## half-Heusler ScNiSb in No. 216
WC results
remark: doubtful: the gap is so narrow that the bands may be inverted
conduction-band effective mass: 0.83 mₑ